First-principles data

1. In2BP3 [P3m1]: PBE average volume per atom 22 Å^3/atom
2. Pb$_{3}$Si$_{5}$C$_{4}$Ge$_{4}$ [No. 6]: PET-OMAD-S (machine-learned potential) average volume per atom 17 Å^3/atom